Calculated properties

AuInTeSe in P4mm | DFT-LDA (remark: doubtful: it includes the strain energy of another functional's geometry) | formation energy: -0.17 eV atom⁻¹
AgCuSe6 in C2/m, +1% (100) biaxial strain | vdW-DF2 | density of states within about 0.2 eV of the Fermi energy: 0.351 states/eV per atom
Mg6MnO8 in Fm-3m, ε_[001] = +1%, uniaxial | r2SCAN meta-GGA | net magnetic moment μ: 0.20 μ_B/atom
MgZn7Te8 in I-42m | PET-OMAD-S (machine-learned potential) | C44: 28.43 GPa | Poisson's ratio (Voigt–Reuss–Hill average): 0.302 | polycrystalline longitudinal elastic wave velocity vl: 3.707 km/s | speed of sound (shear waves, polycrystal): 1.975 km/s | ΘD (elastic): 214.7 K